{"formula": "V_O–2H complex near the interface of a-SiO2 on a-InGaZnO4", "case": "2.2 Å into the amorphous InGaZnO4 from interface 1", "xc": "HSE", "remark": "one site in one model; one charge is only metastable; the passivant doesn't stay bonded at the defect; includes a wider rearrangement of the stack; an unsure charge correction; this method missed its lab check", "(+4/+3) charge transition level above the a-InGaZnO4 VBM [eV]": 4.12}
{"formula": "an O vacancy near the interface of amorphous Al2O3 on amorphous InGaZnO4", "case": "0.2 Å into the amorphous InGaZnO4 from interface 1, at a site bonded to 1 Al + 1 Ga + 1 Zn", "xc": "TASK", "remark": "one site in one model; a metastable level in HSE06; the glass itself may hold the carrier; a lower structure may be missing; the same calculation in HSE06 missed its lab check", "(+2/+1) charge transition level above the a-InGaZnO4 VBM [eV]": 2.22}